Formula & Space group & System & Theory & Result \\
\hline
ordered WSi$_{0.5}$Ge$_{1.5}$ & Amm2, #38 & - & PBE & unit-cell edge length a 4.688 Å; b lattice parameter 4.689 Å; lattice constant c 8.183 Å; volumetric mass density 11.33 g/cc; average nearest-neighbour interatomic distance 2.673 Å \\
SrSnO3 & Imma & -4.5% biaxial strain in the (001) plane & revPBE+D3 & elastic strain energy 45.98 meV/atom; average in-plane stress (σ$_{xx}$ + σ$_{yy}$)/2 (tensile > 0) -12.71 GPa \\
Au$_2$CuInSn$_4$ & Pmn2$_1$, #31 & at 0.5 GPa & r2SCAN & calculated electronic band gap 0.00 eV \\
ZrTaGe2 & Pmmm & on the lattice of ZrTaSi2 & PBE & calculated electronic band gap 0.00 eV \\